DFT results

Formula	Space group	Case	Functional	Result	experiment
C4H10Se	P21	at 2 GPa	optB88-vdW	electron effective mass 1.10 m_0	-
palladium indium fluoride (PdInF6)	P-1	ε_[100] = +1.2%, uniaxial	r²SCAN	V/N 14 Å³ per atom	-
iron nickel silicide (Fe5Ni4Si3)	Imm2	Imm2 configuration, 50% heteroatomic pairs	HSE	mean density of states in a window of roughly ±0.4 eV centred on EF 0.279 states/eV per atom; DOS spin polarization near EF -6.56 %; largest single-site spin moment (m_max) 3.034 μB	-
niobium ruthenium carbide (NbRu5C4)	P4/mmm	-	r²SCAN	density 9.797 g/cm3; average nearest-neighbour interatomic distance 2.207 Å; cell length a 2.701 Å; c-axis length 15.02 Å; mean C-site bond distance (CN = 8) 2.345 Å	-
intermetallic Ti3Ru	Fm-3m	pressure: 7.5 GPa	r²SCAN	cell length a 6.226 Å; density 6.734 g/cm3; average nearest-neighbour interatomic distance 2.696 Å; shortest Ti–X distance (X in the first shell) 2.696 Å; distance from titanium to the furthest atom in its first coordination sphere 2.696 Å; volume change -4.328 %	-
thallium(I) selenide (Tl2Se)	P-3m1	-	r²SCAN+rVV10	V/N 32 Å³ per atom	-
MgScIr4	F-43m	-1% uniaxial strain along [111]	OFR2	mean density of states in a window of roughly ±0.2 eV centred on EF 0.869 states/eV per atom	-
iron silicide (FeSi5)	I4/mcm	-2% isotropic strain within the (001) plane	HSE	V/N 12 Å³ per atom	-
Zn2HgS2Te	I-4m2	pressure: 6 GPa	optB86b-vdW	electron effective mass 0.08 m_0	-
TaSn3S6Se2	Pm	-	rev-vdW-DF2	V/N 24 Å³ per atom	-
orthorhombic MnAl6	-	ε_[001] = -0.75%, uniaxial	HSE	calculated electronic band gap 0.0 eV	unstrained MnAl6 (Cmcm): band gap = 0 eV (metallic, no gap)
In2Ga3As3Sb2	R3m	-	GGA-PBEsol	V/N 27 Å³ per atom	-